First-principles data

Conduction electrons in WSr₂O₅ (#15) was studied in HSE06 with spin–orbit coupling, where its highest power factor over relaxation time (300 K) equals 8.6 ×10¹⁰ W/(m K² s), its highest power factor over relaxation time (600 K) equals 21 ×10¹⁰ W/(m K² s) and its highest power factor over relaxation time (900 K) equals 33 ×10¹⁰ W/(m K² s).

RhAsS (#29) was studied in r2SCAN meta-GGA, where its mean phonon frequency (Rh) equals 204 cm-1, its mean phonon frequency (As) equals 222 cm-1 and its mean phonon frequency (S) equals 322 cm-1.

AlZnPS (#160) was studied in r2SCAN meta-GGA, where its isochoric specific heat at 298 K equals 0.551 J/(g K).

barium cuprate (BaCuO₂) (#63) was studied in r2SCAN meta-GGA, where its highest phonon frequency equals 633 cm-1, its highest longitudinal phonon frequency at gamma equals 626 cm-1, its mean phonon frequency equals 255 cm-1, its Debye temperature of the mean phonon frequency equals 489 K, its widest phonon gap equals 7 cm-1 and its zero point energy equals 47.4 meV/atom.

Within r2SCAN+U, SnVO₅P (#2) (at 300 K) is found to have a lattice thermal conductivity of 2.5 W/(m K), an isotopically pure lattice thermal conductivity of 2.5 W/(m K), a lattice thermal conductivity in 100 nm grains of 2.0 W/(m K), a lattice thermal diffusivity of 1.1 mm²/s, an isochoric heat capacity of 2.30 MJ/(m³ K) and a heat capacity weighted anharmonic linewidth percent of frequency of 2.8.

Within r2SCAN with spin–orbit coupling, conduction electrons in In₂AgSbTe₂ (#36) (remark: The undoped crystal's own electrons and holes change the coefficient by 10 μV/K or more up to 10¹⁸ per cm³ at 600 K and up to 10¹⁹ at 900 K, and the second set's often at heavier doping and lower temperature too. Those values hang on the gap, and on giving electrons and holes the same relaxation time. r2SCAN usually makes a gap too narrow. HSE06 gives these bands a gap of 0.35 eV) is found to have a highest power factor over relaxation time (with a coefficient of at least 100 microvolt per K, 300 K) of 1.1 ×10¹⁰ W/(m K² s).

Within r2SCAN+rVV10, Ga₂AgLiTe₄ (#82) (at 300 K) is found to have a lattice thermal conductivity within one 100 nm grain (a) of 1.5 W/(m K), a lattice thermal conductivity within one 100 nm grain (b) of 1.5 W/(m K) and a lattice thermal conductivity within one 100 nm grain (c) of 1.3 W/(m K).

Within HSE06 with spin–orbit coupling, conduction electrons in LaAs₂P (#6) is found to have a Seebeck coefficient at 300 K (doping 1e+18 per cm³) of -5 μV/K, a Seebeck coefficient at 300 K (doping 1e+19 per cm³) of -123 μV/K and a Seebeck coefficient at 300 K (doping 1e+20 per cm³) of -42 μV/K.

Within r2SCAN+U+rVV10, CdCl2-type nickel dichloride is found to have a highest phonon frequency of 304 cm-1, a highest longitudinal phonon frequency at gamma of 297 cm-1, a mean phonon frequency of 197 cm-1, a Debye temperature of the mean phonon frequency of 378 K, a widest phonon gap of 0 cm-1 and a zero point energy of 36.6 meV/atom.

Hole-type charge carriers in alpha-platinum(IV) oxide (#164) was studied in HSE06 with spin–orbit coupling, where its Seebeck coefficient at 300 K (doping 1e+18 per cm³) equals 753 μV/K, its Seebeck coefficient at 300 K (doping 1e+19 per cm³) equals 554 μV/K, its Seebeck coefficient at 300 K (doping 1e+20 per cm³) equals 356 μV/K and its Seebeck coefficient at 300 K (doping 1e+21 per cm³) equals 159 μV/K.

Hole-type charge carriers in V₂TiSrO₈ (#12) was studied in HSE06 with spin–orbit coupling, where its Seebeck coefficient at 600 K (doping 1e+18 per cm³) equals 719 μV/K, its Seebeck coefficient at 600 K (doping 1e+19 per cm³) equals 520 μV/K, its Seebeck coefficient at 600 K (doping 1e+20 per cm³) equals 324 μV/K and its Seebeck coefficient at 600 K (doping 1e+21 per cm³) equals 143 μV/K.

Within r2SCAN with spin–orbit coupling, holes in LiCdBO3 (P-6) is found to have a Seebeck coefficient at 600 K (doping 1e+18 per cm³) of 674 μV/K, a Seebeck coefficient at 600 K (doping 1e+19 per cm³) of 476 μV/K, a Seebeck coefficient at 600 K (doping 1e+20 per cm³) of 280 μV/K and a Seebeck coefficient at 600 K (doping 1e+21 per cm³) of 99 μV/K.